Computed values

We ran a mean-field microkinetic model on optB88-vdW//rev-vdW-DF2 (worse than guessing on published processes) on thermal ALD of Mo on Mo(110) from Mo(CO)6, then O3 (doses: 10 Pa for 2 s then 100 Pa for 10 s, with 5 s purges) (remark: this model missed its lab check; the model has no sink for the precursor's carbon, so any that stays limits growth; saturation is unsure, as dense layers rebuild the surface; unlimited, CVD-like growth from an endless supply of gas, with solid C favoured) and found that its net GPC (Mo, 300 °C) is 90000 atoms/nm² and its net GPC (Mo, 400 °C) is 91000 atoms/nm².
When thermal ALD of MoSi2 on Si-terminated tetragonal MoSi2(112) from MoF6, then Si2Cl6, then H2 (doses: 10 Pa for 2 s then 100 Pa for 10 s then 100 Pa for 10 s, with 5 s purges) is calculated with a mean-field microkinetic model on optB88-vdW//rev-vdW-DF2 (worse than guessing on published processes) (remark: this model missed its lab check; saturation is unsure, as dense layers rebuild the surface; no growth of MoSi2; that may be false, as this functional puts deposition too far uphill; not yet steady), the net GPC (Mo, 100 °C) is 0.00 atoms/nm² and the net GPC (Si, 100 °C) is -0.049 atoms/nm².